Relaxed structures from a DFT study of Sn on Si's site near the interface of SiO2 on Si3N4

They can include metastable forms and reference structures, such as a clean host or a free molecule. Learned potentials proposed many of the starting structures, and made any amorphous part.

A periodic cell (H11N81O75Si96Sn, charge +2), relaxed in r2SCAN:
264
Lattice="11.3 0 0 0 11.3 0 0.0291 0.0511 25.4063" pbc="T T T"
O 8.497 8.925 0.117
O 6.344 10.174 0.131
N 1.888 6.55 0.298
Si 6.95 8.67 0.261
Si 3.236 9.775 0.277
O 10.592 10.619 0.306
O 9.037 5.901 0.356
N 10.764 7.887 0.423
Si 9.66 2.221 0.639
O 4.987 5.955 0.72
N 4.249 8.434 0.797
O 11.113 2.911 0.888
N 1.711 9.309 0.864
Si 1.16 1.947 1.003
Si 6.109 4.825 1.04
N 3.807 11.177 1.085
N 8.341 3.08 1.239
Si 3.505 3.781 1.186
Si 5.538 10.943 1.26
Si 10.063 6.623 1.372
N 6.282 1.069 1.601
O 2.566 2.503 1.56
N 5.104 3.539 1.716
N 9.286 0.851 1.839
Si 1.601 6.134 1.877
N 6.663 7.996 1.85
Si 10.655 11.116 1.874
Si 7.799 1.597 2.046
N 11.265 5.526 1.957
N 0.689 0.885 2.239
N 2.759 4.926 2.235
N 7.128 5.289 2.39
Si 5.064 8.45 2.362
Si 1.347 9.197 2.553
Si 5.544 2.195 2.705
Si 8.066 3.897 2.718
N 5.231 10.091 2.791
Si 7.438 6.913 2.91
N 9.188 7.077 2.909
H 10.307 9.035 2.914
N 11.014 9.761 2.853
Si 3.78 11.055 2.873
N 1.543 7.545 3.033
N 7.116 2.571 3.382
Si 11.031 4.638 3.398
H 3.661 6.927 3.454
N 2.417 10.198 3.5
N 4.328 1.293 3.619
N 0.922 3.448 3.711
N 9.511 3.906 3.675
N 4.462 7.498 3.68
Si 0.731 1.724 3.816
Si 2.448 4.247 3.768
H 9.715 1.568 3.854
N 10.481 1.356 4.473
Si 9.725 6.741 4.54
N 11.219 6.003 4.626
N 6.889 7.243 4.599
N 2.484 5.676 4.665
Si 1.403 6.924 4.666
N 1.972 1.158 4.905
N 3.465 3.528 4.962
Si 3.547 1.868 5.091
Si 5.272 7.152 5.146
Si 1.914 10.729 5.075
H 7.415 2.429 5.176
N 8.578 5.532 5.27
Si 9.083 3.909 5.376
N 0.35 10.41 5.66
Si 10.305 0.316 5.758
N 9.296 7.8 5.849
N 8.065 2.678 5.936
Si 3.318 4.977 5.923
N 4.883 5.655 6.032
Si 7.848 6.84 5.985
N 1.892 7.698 6.172
N 3.096 10.153 6.225
H 10.968 4.879 6.263
N 8.94 10.698 6.272
H 5.568 10.645 6.441
N 5.094 8.239 6.542
N 10.263 4.212 6.576
N 4.201 1.536 6.675
Si 3.369 8.535 6.762
Si 9.326 9.107 6.901
Si 4.296 11.138 6.975
N 10.769 0.873 7.281
N 2.279 5.174 7.333
N 7.026 6.552 7.432
Si 0.392 10.652 7.361
Si 7.47 2.488 7.534
Si 5.807 5.266 7.454
N 6.072 3.544 7.644
Si 1.837 6.806 7.706
N 7.724 9.168 7.747
Si 8 10.909 7.753
N 6.814 0.873 7.921
Si 6.365 8.138 7.889
N 10.781 9.315 7.949
Si 4.677 2.551 8.085
N 1.648 0.222 8.152
Si 10.239 3.821 8.234
N 0.571 3.187 8.258
N 3.189 7.701 8.3
Si 0.54 1.501 8.404
N 8.929 2.739 8.488
Si 1.976 4.092 8.62
N 4.228 10.85 8.7
N 3.258 3.087 8.87
N 4.9 5.548 8.855
N 0.602 6.972 8.912
Si 5.673 0.378 9.249
N 8.9 11.199 9.192
Si 0.255 8.621 9.3
Si 2.612 10.981 9.446
N 10.206 4.918 9.534
Si 4.306 7.026 9.457
N 5.629 8.155 9.474
Si 9.401 1.507 9.606
H 5.248 4.979 9.62
N 5.1 1.871 9.705
N 1.715 9.548 9.864
N 11.099 1.317 9.963
N 1.703 4.843 10.147
H 9.348 4.922 10.069
Si 0.249 5.771 10.186
N 6.489 10.651 10.29
Si 3.573 2.311 10.428
N 2.416 1.008 10.671
Si 8.065 11.194 10.696
N 10.91 8.699 10.883
Si 5.876 9.152 10.865
N 8.438 1.603 10.992
N 3.852 6.507 11.036
H 8.791 7.076 11.016
Si 0.65 0.888 11.395
Si 2.92 5.029 11.359
Si 1.18 9.222 11.475
N 3.665 3.49 11.713
N 11.16 6.272 11.813
Si 9.956 7.561 11.767
O 7.058 8.754 11.934
N 4.467 9.188 11.91
N 8.713 10.777 12.245
Si 3.766 7.651 12.335
N 0.949 10.695 12.269
N 2.031 8.017 12.395
Si 9.081 1.196 12.515
N 10.786 1.628 12.603
O 2.208 5.415 12.775
Si 1.138 6.622 12.936
O 5.589 4.749 12.964
Si 7.444 9.949 13.023
N 6.093 11.075 13.03
Si 4.515 3.544 13.283
N 9.593 8.164 13.323
Si 4.61 10.263 13.323
O 3.257 11.145 13.513
O 5.393 2.241 13.588
H 10.197 8.946 13.562
O 8.034 1.659 13.684
N 4.637 7.066 13.769
Si 1.698 10.767 13.81
O 7.436 6.747 13.933
Si 6.501 1.157 13.969
Si 5.985 5.964 13.961
Si 0.107 1.918 14.16
O 1.18 3.114 14.219
O 0.812 6.893 14.506
Si 8.401 7.94 14.544
O 0.906 0.584 14.623
O 3.587 3.741 14.636
O 1.503 9.432 14.663
N 7.562 9.448 14.665
N 4.837 9.561 14.899
O 10.243 2.198 15.221
Si 4.495 7.937 15.266
O 6.131 5.169 15.38
O 6.385 0.539 15.477
Si 2.233 3.306 15.458
Si 1.503 8.032 15.461
Si 6.273 10.2 15.65
O 3.022 7.645 15.842
O 9.13 7.776 15.97
O 2.382 1.88 16.275
O 5.61 7.421 16.353
O 1.542 4.397 16.493
Si 10.218 2.016 16.827
O 10.495 5.787 16.832
Si 6.306 5.992 16.765
O 0.768 8.252 16.869
O 8.7 1.651 17.166
Si 9.301 6.794 17.245
O 0.037 0.945 17.274
O 7.818 6.116 17.332
O 6.12 9.965 17.251
Si 1.646 0.894 17.4
Si 0.216 4.688 17.434
O 1.943 10.57 17.497
O 10.624 3.364 17.588
O 5.473 5.202 17.867
Si 1.176 9.249 18.099
O 4.624 2.807 18.335
Si 7.922 1.819 18.565
Si 5.796 10.777 18.625
O 6.796 0.712 18.69
O 7.208 3.274 18.691
O 9.668 7.503 18.67
O 11.063 9.719 18.737
O 4.343 0.174 18.782
O 2.216 1.571 18.765
Si 5.72 3.914 18.796
O 0.567 5.162 18.933
Si 3.791 1.661 19.129
O 2.02 8.34 19.182
Si 9.959 8.85 19.547
O 9.011 1.479 19.701
O 8.536 9.573 19.759
O 5.995 9.816 19.921
O 5.509 4.502 20.289
O 3.793 6.577 20.311
Si 0.691 4.96 20.528
Si 2.443 7.48 20.504
O 3.928 2.167 20.669
O 1.807 3.799 20.713
Si 7.335 9.814 20.835
O 1.299 6.408 21.04
O 10.597 8.752 21.055
Si 8.877 0.976 21.233
Si 4.759 5.607 21.187
O 10.629 4.475 21.318
Si 3.057 3.206 21.531
O 7.586 11.299 21.484
O 10.149 0.052 21.605
O 2.812 8.541 21.679
O 8.809 2.405 22.011
O 5.84 6.44 22.025
O 7.277 8.655 21.97
O 3.789 4.604 22.141
Si 10.792 9.976 22.133
Si 9.986 3.446 22.447
O 1.059 10.333 22.4
O 2.564 2.321 22.766
O 11.137 2.378 22.875
Si 6.874 7.361 22.871
Si 2.162 9.283 22.945
O 8.161 6.439 23.255
O 10.088 9.458 23.498
Si 1.237 2.636 23.609
O 9.359 4.236 23.734
O 1.107 4.276 23.764
O 3.875 6.881 23.817
O 1.278 8.181 23.763
O 3.21 9.898 24.041
Sn 2.581 5.467 24.132
Si 8.375 5.323 24.425
N 6.261 7.802 24.421
H 9.54 1.726 24.705
O 1.388 1.609 24.863
O 3.542 4.027 25.016
O 6.943 4.767 25.008
Si 4.789 7.26 25.101
Si 10.014 9.3 25.092
Si 1.118 8.022 25.364

A periodic cell (H11N81O75Si96Sn, charge -2), relaxed in r2SCAN:
264
Lattice="11.3 0 0 0 11.3 0 0.0291 0.0511 25.4063" pbc="T T T"
O 6.354 10.222 0.159
N 1.861 6.612 0.315
Si 6.898 8.687 0.256
Si 3.21 9.812 0.296
O 9.03 5.918 0.367
N 10.723 7.928 0.428
O 10.471 10.643 0.358
Si 9.52 2.185 0.72
O 5.039 6.078 0.796
N 4.232 8.484 0.794
Si 1.1 2.106 0.866
N 1.675 9.362 0.874
Si 6.07 4.868 1.049
O 10.902 2.861 1.095
Si 3.455 3.843 1.066
N 3.788 11.209 1.08
N 8.212 3.069 1.287
Si 5.507 10.957 1.288
Si 10.044 6.656 1.39
O 2.585 2.506 1.465
N 6.216 1.099 1.635
N 5.051 3.588 1.693
N 9.18 0.821 1.906
Si 1.576 6.161 1.862
N 6.663 8.053 1.855
Si 10.643 11.186 1.907
N 11.237 5.547 1.956
Si 7.716 1.6 2.142
N 0.685 0.957 2.202
N 2.726 4.944 2.212
N 7.104 5.327 2.4
Si 5.044 8.483 2.352
Si 1.314 9.232 2.56
Si 5.461 2.253 2.692
Si 8.006 3.921 2.763
N 5.202 10.115 2.819
Si 7.41 6.958 2.923
N 9.169 7.119 2.896
H 10.284 9.099 2.933
N 11 9.816 2.876
Si 3.747 11.079 2.859
N 1.494 7.578 3.046
N 7.019 2.611 3.443
Si 11.004 4.617 3.371
H 3.642 6.935 3.435
N 2.394 10.22 3.508
N 4.272 1.321 3.614
N 0.918 3.458 3.703
N 9.493 3.877 3.676
Si 2.435 4.265 3.734
N 4.423 7.53 3.668
Si 0.721 1.732 3.763
H 9.707 1.704 3.944
N 10.487 1.35 4.471
Si 9.683 6.709 4.517
N 11.187 5.992 4.616
N 6.85 7.381 4.582
N 2.458 5.69 4.652
Si 1.36 6.926 4.654
N 1.938 1.176 4.921
N 3.453 3.548 4.947
Si 3.506 1.89 5.077
N 8.474 5.543 5.139
Si 5.258 7.227 5.124
Si 1.893 10.75 5.072
H 7.402 2.494 5.169
Si 9.066 3.991 5.392
N 0.335 10.416 5.671
Si 10.303 0.332 5.759
N 9.287 7.776 5.846
N 8.069 2.709 5.933
Si 3.313 4.999 5.893
Si 7.807 6.836 5.912
N 4.87 5.687 6.006
N 1.871 7.695 6.177
N 3.068 10.158 6.232
H 10.952 4.88 6.271
N 8.937 10.695 6.26
H 5.556 10.698 6.398
N 5.074 8.29 6.54
N 10.244 4.22 6.581
N 4.17 1.553 6.676
Si 3.358 8.532 6.76
Si 9.306 9.089 6.868
Si 4.28 11.148 6.942
N 10.743 0.858 7.314
N 2.284 5.17 7.331
Si 5.795 5.284 7.406
N 7.013 6.562 7.396
Si 0.369 10.646 7.363
Si 7.481 2.501 7.515
N 6.073 3.554 7.638
Si 1.838 6.797 7.695
N 7.705 9.174 7.737
Si 7.996 10.905 7.726
Si 6.335 8.146 7.825
N 6.812 0.878 7.908
N 10.768 9.3 7.95
Si 4.684 2.559 8.062
N 1.641 0.209 8.151
Si 10.276 3.79 8.19
N 0.609 3.156 8.279
N 3.17 7.695 8.303
Si 0.545 1.496 8.4
N 8.936 2.728 8.491
Si 1.977 4.074 8.599
N 4.232 10.852 8.683
N 4.907 5.549 8.834
N 3.284 3.102 8.879
N 0.601 6.961 8.924
Si 5.677 0.381 9.216
N 8.886 11.178 9.181
Si 0.254 8.61 9.283
Si 4.299 7.024 9.415
Si 2.616 10.966 9.422
N 10.237 4.863 9.54
N 5.622 8.155 9.452
Si 9.415 1.478 9.572
H 5.29 4.995 9.591
N 5.113 1.867 9.701
N 1.714 9.547 9.867
N 11.098 1.277 9.97
H 9.358 4.889 10.034
N 1.72 4.839 10.144
Si 0.255 5.745 10.169
N 6.473 10.66 10.297
Si 3.582 2.3 10.402
N 2.432 0.992 10.671
Si 8.061 11.189 10.664
Si 5.872 9.146 10.825
N 10.913 8.69 10.882
N 8.449 1.589 10.978
N 3.872 6.498 11.022
H 8.8 7.057 11.033
Si 2.933 5.025 11.331
Si 0.665 0.866 11.363
Si 1.183 9.215 11.456
N 3.674 3.478 11.709
N 11.17 6.25 11.819
Si 9.983 7.545 11.755
O 7.043 8.745 11.924
N 4.473 9.179 11.907
N 8.708 10.76 12.229
Si 3.771 7.64 12.304
N 0.955 10.677 12.275
N 2.041 8.012 12.397
Si 9.087 1.174 12.486
N 10.791 1.593 12.599
O 2.236 5.411 12.767
O 5.614 4.734 12.939
Si 1.153 6.609 12.918
Si 7.442 9.94 12.997
N 6.091 11.065 13.035
Si 4.522 3.537 13.254
N 9.623 8.16 13.318
Si 4.615 10.244 13.309
H 10.193 8.978 13.515
O 3.27 11.13 13.53
O 5.405 2.243 13.603
O 8.042 1.64 13.673
N 4.666 7.051 13.748
Si 1.707 10.742 13.797
Si 6.019 5.962 13.915
O 7.469 6.75 13.889
Si 6.51 1.146 13.958
Si 0.117 1.876 14.138
O 1.19 3.075 14.206
O 0.834 6.87 14.503
Si 8.425 7.941 14.524
O 0.926 0.558 14.631
O 3.597 3.74 14.623
O 1.524 9.416 14.674
N 7.576 9.442 14.653
N 4.851 9.543 14.895
O 10.249 2.148 15.199
Si 4.522 7.914 15.241
O 6.212 5.162 15.326
Si 2.246 3.283 15.436
O 6.394 0.531 15.474
Si 1.529 8.008 15.452
Si 6.284 10.19 15.64
O 3.052 7.613 15.821
O 9.127 7.743 15.965
O 2.429 1.864 16.259
O 5.634 7.394 16.332
O 1.524 4.35 16.473
Si 6.329 5.96 16.727
Si 10.23 1.967 16.801
O 10.517 5.787 16.877
O 0.819 8.228 16.875
O 8.736 1.527 17.152
O 6.134 9.962 17.248
O 0.084 0.946 17.266
Si 9.309 6.788 17.262
Si 1.693 0.88 17.386
Si 0.212 4.638 17.441
O 7.823 6.101 17.35
O 10.554 3.351 17.525
O 1.981 10.559 17.471
O 5.449 5.112 17.742
Si 1.248 9.226 18.104
Si 7.952 1.79 18.537
O 4.641 2.79 18.459
O 7.246 3.249 18.552
Si 5.819 10.765 18.638
O 6.812 0.705 18.692
O 9.675 7.516 18.673
O 11.13 9.683 18.745
O 4.362 0.153 18.797
O 2.238 1.553 18.756
Si 5.774 3.91 18.767
O 0.611 4.993 18.941
Si 3.794 1.625 19.211
O 2.156 8.362 19.153
Si 9.999 8.854 19.571
O 9.029 1.517 19.695
O 8.576 9.593 19.75
O 6.048 9.821 19.933
O 5.749 4.629 20.194
O 3.82 6.511 20.334
Si 2.506 7.469 20.506
Si 0.759 4.946 20.562
O 3.863 2.032 20.763
O 1.885 3.81 20.806
O 1.262 6.473 20.862
Si 7.391 9.826 20.86
O 10.611 8.766 21.075
Si 8.956 1.004 21.237
Si 4.86 5.567 21.186
O 10.669 4.521 21.33
O 10.235 0.08 21.55
O 7.658 11.325 21.474
Si 3.105 3.167 21.66
O 2.826 8.528 21.683
O 8.928 2.417 22.026
O 4.087 4.411 22.037
O 5.879 6.488 21.997
O 7.315 8.681 21.986
Si 10.853 10.005 22.149
O 1.129 10.345 22.325
Si 10.064 3.503 22.497
O 2.593 2.332 22.922
O 11.293 2.546 22.889
Si 6.857 7.396 22.92
Si 2.187 9.276 22.969
O 8.156 6.474 23.273
O 10.112 9.565 23.502
O 9.367 4.292 23.73
O 3.791 6.914 23.837
O 1.204 8.29 23.787
Si 1.273 2.368 23.854
Sn 2.246 5.465 23.972
O 3.213 9.933 24.043
N 6.196 7.839 24.415
Si 8.357 5.358 24.452
H 9.437 1.739 24.754
O 1.174 1.14 24.92
O 1.275 3.502 24.983
O 3.667 4.322 24.965
O 6.928 4.8 25.009
Si 4.692 7.263 25.084
Si 9.972 9.331 25.104
Si 1.093 8.063 25.395
O 8.465 8.933 25.359

A periodic cell (H11N81O75Si96Sn, charge -1, net moment 1 μB), relaxed in r2SCAN:
264
Lattice="11.3 0 0 0 11.3 0 0.0291 0.0511 25.4063" pbc="T T T"
Si 1.07 8.025 0.001
O 8.464 8.934 0.04
O 6.342 10.214 0.148
O 9.055 5.903 0.342
N 1.872 6.62 0.327
Si 6.922 8.695 0.269
Si 3.226 9.809 0.302
N 10.737 7.923 0.436
O 10.542 10.643 0.354
Si 9.617 2.211 0.692
O 5.017 6.034 0.768
N 4.246 8.482 0.806
N 1.691 9.364 0.891
Si 1.128 1.916 0.992
O 11.069 2.862 0.957
Si 6.093 4.865 1.047
Si 3.467 3.861 1.089
N 3.794 11.215 1.089
N 8.316 3.099 1.278
Si 5.523 10.97 1.282
O 2.54 2.551 1.403
Si 10.05 6.64 1.384
N 6.261 1.106 1.608
N 5.062 3.575 1.67
N 9.242 0.854 1.88
Si 1.581 6.157 1.881
N 6.663 8.04 1.856
Si 10.628 11.137 1.93
N 11.249 5.533 1.96
Si 7.766 1.626 2.098
N 2.74 4.945 2.227
N 0.699 0.877 2.266
N 7.119 5.324 2.392
Si 5.061 8.491 2.37
Si 1.332 9.222 2.578
Si 5.497 2.246 2.679
Si 8.047 3.934 2.76
N 5.228 10.128 2.815
Si 7.418 6.955 2.932
N 9.178 7.109 2.89
N 10.997 9.773 2.886
Si 3.768 11.073 2.873
H 10.298 9.04 2.952
N 1.512 7.566 3.053
N 7.057 2.619 3.403
Si 11.024 4.623 3.395
H 3.615 6.996 3.456
N 2.413 10.212 3.52
N 4.287 1.334 3.598
N 0.933 3.442 3.7
N 9.519 3.87 3.69
N 4.432 7.543 3.679
Si 0.734 1.724 3.83
Si 2.45 4.262 3.756
H 9.728 1.817 4.038
N 10.491 1.333 4.48
Si 9.688 6.71 4.52
N 11.195 5.992 4.619
N 6.854 7.38 4.581
N 2.465 5.685 4.664
Si 1.372 6.923 4.675
N 1.969 1.165 4.932
N 3.467 3.546 4.957
Si 3.537 1.888 5.089
N 8.472 5.544 5.119
Si 5.265 7.225 5.138
Si 1.912 10.736 5.094
H 7.41 2.489 5.181
Si 9.067 4.001 5.41
N 0.346 10.418 5.672
Si 10.303 0.32 5.777
N 9.294 7.771 5.844
N 8.078 2.707 5.936
Si 3.323 4.998 5.912
Si 7.812 6.834 5.914
N 4.881 5.682 6.01
N 1.88 7.692 6.186
N 3.084 10.148 6.243
H 10.935 4.913 6.305
N 8.939 10.684 6.266
H 5.567 10.686 6.404
N 10.232 4.243 6.603
N 5.085 8.284 6.55
N 4.192 1.545 6.676
Si 3.372 8.523 6.778
Si 9.313 9.08 6.879
Si 4.296 11.139 6.956
N 10.749 0.85 7.321
N 2.29 5.165 7.338
Si 5.806 5.276 7.414
N 7.025 6.552 7.395
Si 0.377 10.64 7.373
Si 7.489 2.491 7.525
N 6.082 3.547 7.639
Si 1.843 6.791 7.711
N 7.716 9.162 7.743
Si 8.002 10.895 7.74
Si 6.347 8.136 7.84
N 6.819 0.87 7.913
N 10.777 9.289 7.948
Si 4.694 2.555 8.075
N 1.649 0.205 8.152
Si 10.278 3.786 8.208
N 0.612 3.152 8.272
N 3.178 7.686 8.312
Si 0.551 1.491 8.409
N 8.944 2.716 8.493
Si 1.981 4.066 8.608
N 4.238 10.847 8.691
N 4.916 5.541 8.838
N 3.288 3.092 8.88
N 0.602 6.952 8.928
Si 5.684 0.375 9.228
N 8.896 11.168 9.188
Si 0.256 8.603 9.291
Si 4.308 7.014 9.428
Si 2.619 10.962 9.432
N 5.631 8.145 9.458
Si 9.42 1.469 9.582
N 10.238 4.856 9.555
H 5.295 4.984 9.596
N 5.12 1.864 9.707
N 1.714 9.542 9.87
N 11.104 1.275 9.975
N 1.724 4.832 10.149
H 9.371 4.857 10.071
Si 0.259 5.738 10.181
N 6.482 10.649 10.297
Si 3.586 2.295 10.411
N 2.435 0.988 10.673
Si 8.069 11.179 10.673
Si 5.877 9.138 10.834
N 10.912 8.683 10.886
N 8.452 1.581 10.983
N 3.875 6.492 11.028
H 8.801 7.049 11.035
Si 2.936 5.019 11.341
Si 0.665 0.863 11.373
Si 1.183 9.21 11.462
N 3.676 3.473 11.714
N 11.172 6.245 11.825
Si 9.98 7.538 11.761
O 7.048 8.738 11.929
N 4.474 9.175 11.906
N 8.712 10.754 12.237
Si 3.772 7.636 12.31
N 0.954 10.674 12.278
N 2.042 8.008 12.4
Si 9.089 1.17 12.494
N 10.792 1.594 12.602
O 2.236 5.406 12.773
O 5.612 4.73 12.947
Si 1.154 6.605 12.925
Si 7.442 9.935 13.003
N 6.092 11.062 13.034
Si 4.524 3.532 13.262
N 9.619 8.153 13.323
Si 4.613 10.243 13.308
H 10.189 8.97 13.523
O 3.267 11.129 13.526
O 5.406 2.236 13.604
O 8.044 1.635 13.679
N 4.659 7.047 13.754
Si 1.704 10.743 13.802
Si 6.011 5.956 13.927
O 7.462 6.742 13.905
Si 6.511 1.141 13.961
Si 0.119 1.883 14.141
O 1.196 3.079 14.203
O 0.832 6.869 14.507
Si 8.419 7.935 14.529
O 0.922 0.561 14.632
O 3.6 3.734 14.631
O 1.518 9.418 14.678
N 7.571 9.437 14.655
N 4.844 9.541 14.891
O 10.257 2.173 15.204
Si 4.514 7.914 15.245
O 6.189 5.157 15.341
Si 2.244 3.284 15.439
O 6.391 0.525 15.475
Si 1.524 8.009 15.455
Si 6.277 10.184 15.636
O 3.045 7.617 15.83
O 9.12 7.752 15.972
O 2.412 1.866 16.268
O 5.625 7.396 16.338
O 1.524 4.358 16.474
Si 6.319 5.964 16.736
Si 10.224 1.979 16.802
O 10.497 5.774 16.848
O 0.805 8.225 16.876
O 8.716 1.565 17.133
O 6.116 9.951 17.241
O 0.062 0.937 17.266
Si 9.301 6.782 17.255
Si 1.671 0.879 17.389
Si 0.206 4.648 17.427
O 7.815 6.1 17.352
O 1.963 10.557 17.483
O 10.576 3.344 17.553
O 5.448 5.132 17.774
Si 1.22 9.227 18.103
O 4.627 2.788 18.423
Si 7.933 1.786 18.524
O 7.228 3.246 18.586
Si 5.8 10.757 18.623
O 6.795 0.696 18.671
O 9.678 7.496 18.673
O 11.102 9.684 18.745
O 4.346 0.152 18.798
O 2.221 1.553 18.761
Si 5.753 3.904 18.771
O 0.583 5.059 18.927
Si 3.783 1.629 19.187
O 2.108 8.355 19.17
Si 9.981 8.839 19.564
O 9.018 1.474 19.666
O 8.553 9.567 19.745
O 6.02 9.801 19.915
O 5.678 4.587 20.22
O 3.809 6.54 20.336
Si 0.721 4.954 20.536
Si 2.478 7.476 20.514
O 3.871 2.071 20.737
O 1.855 3.827 20.776
Si 7.361 9.808 20.839
O 1.259 6.454 20.923
O 10.596 8.753 21.074
Si 8.903 0.984 21.21
Si 4.831 5.58 21.183
O 10.659 4.498 21.336
O 7.605 11.309 21.453
O 10.17 0.05 21.552
Si 3.085 3.187 21.612
O 2.805 8.536 21.694
O 8.828 2.415 21.97
O 5.869 6.471 22.011
O 7.299 8.667 21.978
O 3.993 4.475 22.063
Si 10.817 9.995 22.142
O 1.089 10.348 22.35
Si 10.008 3.447 22.455
O 11.165 2.366 22.795
O 2.537 2.386 22.875
Si 6.868 7.381 22.908
Si 2.168 9.295 22.969
O 8.164 6.458 23.263
O 10.1 9.538 23.511
Si 1.173 2.573 23.725
O 9.328 4.236 23.704
O 3.847 6.943 23.839
O 1.222 8.275 23.8
Sn 2.342 5.553 24.03
O 3.2 9.939 24.052
O 0.968 4.054 24.295
Si 8.369 5.333 24.433
N 6.241 7.831 24.428
H 9.495 1.748 24.739
O 1.248 1.419 24.877
O 3.563 4.257 24.957
O 6.936 4.79 25.009
Si 4.744 7.283 25.104
Si 9.994 9.333 25.111
